At the RPBE//r2SCAN+rVV10 level, the reaction Zr(tfac)2* + F* + Htfac(g) → Zr(tfac)3* + HF(g) (tfac = trifluoroacetylacetonate) at the added Zr atom (originally bonded to 6 F) on β-ZrF4(100) with one added ZrF4 unit (1.54 nm² cell) (remark: not checked against measurements; crowded by its periodic images) shows a reaction energy of ligand uptake of 1.18 eV.

According to r2SCAN+rVV10, the reaction Zr(NMe2)3* + F* + Ga(NMe2)3(g) → Zr(NMe2)4* + GaF(NMe2)2(g) at the added Zr atom (originally bonded to 6 F) on β-ZrF4(100) with one extra ZrF4 unit (surface unit cell of 1.54 nm²) (remark: not checked against measurements; a state may be metastable) has a reaction energy of ligand uptake of 0.98 eV.

At the rev-vdW-DF2//r2SCAN+rVV10 level, the reaction Ga* + Cl* + H2O(g) → Ga(OH)* + HCl(g) at a top Ga atom (originally bonded to 3 N and 2 Cl) on GaN (0001) slab carrying 0.75 Cl per top Ga (surface unit cell of 1.05 nm²) (remark: not checked against measurements; the polar slab has an unscreened field) shows a reaction energy of ligand uptake of 0.17 eV.